DFT results

According to DFT (LDA), C11H20As2O3 (P1) (remark: doubtful: it includes the strain energy of another functional's geometry) has a formation energy of -0.28 eV/atom.

At the DFT-PBEsol level, Co2CuNi2Al5 (Amm2) shows a formation energy of -0.57 eV/atom.

At the DFT (LDA) level, KTe3 (C2/m) (remark: doubtful: it includes the strain energy of another functional's geometry) shows a formation energy of -0.37 eV/atom.

According to hybrid DFT (HSE06), Ni2CuSn (Pmmn) (remark: doubtful: it includes the strain energy of another functional's geometry) has a formation energy of -0.19 eV/atom.

At the SevenNet-l3i5 (machine-learned potential) level, MnNi6Zn (P4/mmm) shows a formation energy of -0.12 eV/atom.

At the PET-OMAD-S (machine-learned potential) level, In3AlP2Sb2 (P3m1) shows a formation energy of -0.12 eV/atom.

According to HSE06+D3(BJ), As4Te3 (R-3m) (remark: doubtful: it includes the strain energy of another functional's geometry) has a formation energy of 0.06 eV/atom.

According to vdW-DF3-opt2, B4NP2As (Pmm2) has a formation energy of 0.21 eV/atom.

At the DFT (r2SCAN) level, AgZnPS2O2 (C2) shows a formation energy of -1.15 eV/atom.

At the DFT (LDA) level, Rb2I3BrF2 (Amm2) (Amm2 chemical order, 0% hetero-pairs) (remark: doubtful: it includes the strain energy of another functional's geometry) shows a formation energy of -1.60 eV/atom.

At the DFT (r2SCAN) level, SnGe3Se3Te (Amm2) shows a formation energy of -0.18 eV/atom.

According to DFT (LDA), silicon disulfide (I4/mcm) has a formation energy of -0.72 eV/atom. Experiment gives SiS2 (Ibam) a formation enthalpy of -250.6 kJ/mol (298 K).

According to rSCAN, B4P2BiSb (P3m1) (remark: doubtful: it includes the strain energy of another functional's geometry) has a formation energy of 0.26 eV/atom.

At the DFT-PBEsol level, Hg6S5Se (P31m) shows a formation energy of -0.22 eV/atom.

At the PET-OMat-S (machine-learned potential) level, filled skutterudite CaOs4Sb12 (Im-3) shows a formation energy of -0.11 eV/atom.

At the DFT-PBEsol level, Fe3Pt2 (P-3m1) shows a formation energy of 0.24 eV/atom.

At the DFT (r2SCAN) level, Zr3Fe2Au (P4/mmm) (remark: doubtful: it includes the strain energy of another functional's geometry) shows a formation energy of -0.16 eV/atom.

According to DFT (r2SCAN), CoAg7 (I4/mmm) (remark: doubtful: it includes the strain energy of another functional's geometry) has a formation energy of 0.15 eV/atom.

At the DFT-PBEsol level, Bi4SiSe8 (F-43m) shows a formation energy of -0.33 eV/atom.

At the hybrid DFT (HSE06) level, CaLa3Pt2Si2 (P-1) (remark: doubtful: it includes the strain energy of another functional's geometry) shows a formation energy of -0.97 eV/atom.

According to DFT-PBEsol, VNiGe (P4/nmm) has a formation energy of -0.34 eV/atom.

At the DFT (r2SCAN) level, NaGaGeO4 (I-4) shows a formation energy of -2.00 eV/atom.

According to mBEEF, KTlC2O6 (R-3) (remark: doubtful: it includes the strain energy of another functional's geometry) has a formation energy of -1.54 eV/atom.

According to r2SCAN+rVV10, CoCu3 (P4/nmm) (remark: doubtful: it includes the strain energy of another functional's geometry) has a formation energy of 0.04 eV/atom.